| Formula | Space group | System | Functional | Remark | Result |
|---|---|---|---|---|---|
| IrPS | P213 | (110) surface | DFT (r2SCAN) | - | surface energy γ 2.10 J m-2 |
| germanium nitride (Ge3N4) | P31c | - | DD-RSH-CAM | - | computed fundamental gap at the DD-RSH-CAM level 4.55 eV |
| Ta6W | R-3 | (11-20) surface | r2SCAN+rVV10 | - | WF 4.29 eV |
| Ti2Sn3O10 | Cmm2 | nitrogen incorporated on the oxygen sublattice | r2SCAN, against HSE06's band edges | - | position of the defect's donor level below E_CBM 3.30 eV; N defect level depth (deepest level) 1.72 eV; energy of the defect's acceptor level (E_VBM = 0) 1.87 eV |
| Cu2GeTeS2 | Cc | - | hybrid DFT (HSE06) | - | computed min. direct gap 1.25 eV; computed band-gap energy (incl. SOC) 1.14 eV |
| Be8Si7CAs4P12 | P1 | - | hybrid DFT (HSE06) | - | ΔEf -0.32 eV per atom |
| stannite copper magnesium tin sulfide | - | - | r2SCANh | - | net spin moment 0.00 Bohr magnetons per atom |
| CsHgSbSe3 | Cmc21 | (130) surface | r2SCAN+rVV10 | - | surface energy γ 0.26 J m-2 |
| Ti3GaC2 MAX phase | - | - | DFT-PBEsol | - | net spin moment 0.00 Bohr magnetons per atom |
| Sn5Se6 | R-3m | - | r2SCAN+rVV10 | - | mass density 6.07 g cm⁻³; formation energy ΔEcp relative to the most competing phases 43 meV atom⁻¹; E_coh per atom 3.47 eV per atom; electronic density of states at the Fermi level N(EF) 0.37 per eV per atom |
| Sc6SiS5 | C2/m | (10-1) surface | DFT (r2SCAN) | on (10−1), N next to Sc, H to Sc and Si | dissociation barrier of adsorbed NH3 (r2SCAN) 1.12 eV; r2SCAN E_act for surface dissociation of NH3 (gas-phase initial state) 0.20 eV; E_ads(dissociated NH3, adjacent fragments, r2SCAN) -0.37 eV; energy of the NH3 dissociation transition state with the r2SCAN functional 0.199 eV |
| SrPb2Cl6 | Pnnm | - | DFT (r2SCAN) | - | ΔEf -1.83 eV per atom |